Calculated properties

formula & symmetry & system & functional & result \\
\hline
orthorhombic ZrNbFe2P2 & Pmn2_1, orthorhombic & +1.5% shear deformation between [001] and [010] & r2SCAN meta-GGA & computed band gap 0.00 eV \\
Ge2Sn2STe3 & P4/mmm & - & r2SCAN meta-GGA & volume 27.7 Å³ per atom \\